clean (001) face of ZrO2 in the monoclinic phase, surface O atom (bonded to 3 Zr; 1.7 Å below the surface's top heavy atom; one of 4 alike) / r2SCAN+rVV10 (remark: the surface is metastable, as it has a lower form) / minimum bond distance r_min(O–Zr) 1.97 Å / longest O–Zr bond 2.23 Å